Computed values

2H-MoTe$_{2}$, O interstitial (O$_{\mathrm{i}}$) | r2SCAN+rVV10 | Bader charge of the O atom in charge state 0 -1.17 e | Bader charge of the O atom in charge state -1 -1.17 e